formula; space group; case; functional; remark; first-shell O bond distance (max.) [Å]
orthorhombic PbO; Pnma, #62; at 2 GPa; r2SCAN+rVV10; doubtful; 2.394